r²SCAN predicts that an As dangling bond (backed by two Ga and one In) with added OH near the interface of Al2O3 on In0.5Ga0.5As(110) (0.6 Å into the In0.5Ga0.5As from interface 1, the upper (110) face of In0.5Ga0.5As against Al2O3) (remark: one site in one model; the defect moves or rebonds away from this site; the site was built around H, so may be tight; a lower structure may be missing; the passivant also bonds to other atoms; a nearby site is lower; a lower state of another sort isn't counted; not checked against measurements) has an OH binding energy (positive = bound) vs. the free radical, charge state 0 before and after of 3.08 eV.